Calculated properties

[HISS] In5As2Sb3 in Imm2: calculated E_g^dir = 0.475 eV; vs experiment: InAs0.4Sb0.6 (alloy, F-43m): optical gap 0.1 eV (298 K, approximate composition of gap minimum; may be raised by Moss-Burstein shift, optical absorption)
[DFT (LDA)] rhombohedral SnZnSe2 in R3m, No. 160: G_VRH = 17.27 GPa, E_Hill = 43.96 GPa, c11 = 78.72 GPa, c12 = 26.95 GPa, c13 = 14.48 GPa